Computed values

| Crystal | Space group | Functional | Remark | Result |
|---|---|---|---|---|
| Co2AlRh3S8 | R3m, rhombohedral | r2SCAN+rVV10 | the magnetic order is undecided | maximum atomic magnetic moment μ_max 1.79 μ_B; magnetic polarization J 0.00 T; energy gain of the FM state over the most stable alternative spin configuration -4 meV per magnetic atom |
| BaPb3Fe2Nb2O12 | Aem2, orthorhombic | r2SCAN+U | - | maximum atomic magnetic moment μ_max 3.94 μ_B; magnetic polarization J 0.00 T; energy gain of the FM state over the most stable alternative spin configuration -175 meV per magnetic atom |
| CrVO2(OH)2 | C2/m, monoclinic | r2SCAN+rVV10 | - | maximum atomic magnetic moment μ_max 2.39 μ_B; magnetic polarization J 0.00 T; energy gain of the FM state over the most stable alternative spin configuration -15 meV per magnetic atom |
| Pt7VO16 | C2/m, monoclinic | r2SCAN+U | - | maximum atomic magnetic moment μ_max 0.88 μ_B; magnetic polarization J 0.00 T; energy gain of the FM state over the most stable alternative spin configuration -5 meV per magnetic atom |
| AlTi(BO3)2 | R-3, rhombohedral | r2SCAN+U | - | maximum atomic magnetic moment μ_max 0.75 μ_B; magnetic polarization J 0.00 T; energy gain of the FM state over the most stable alternative spin configuration -1 meV per magnetic atom |
| Fe2VAl | P4/mmm | r²SCAN | the magnetic order is undecided | maximum atomic magnetic moment μ_max 0.38 μ_B; magnetic polarization J 0.00 T; magnitude of the spin polarization at the Fermi level 0.00 %; energy gain of the FM state over the most stable alternative spin configuration -1 meV per magnetic atom |
| Nb2VO6 | P4_2/mnm, tetragonal | r2SCAN+U+rVV10 | - | maximum atomic magnetic moment μ_max 2.01 μ_B; magnetic polarization J 0.00 T; energy gain of the FM state over the most stable alternative spin configuration -14 meV per magnetic atom |
| Sc3BN | R-3m | r²SCAN | - | maximum atomic magnetic moment μ_max 0.07 μ_B; magnetic polarization J 0.00 T; magnitude of the spin polarization at the Fermi level 1 % |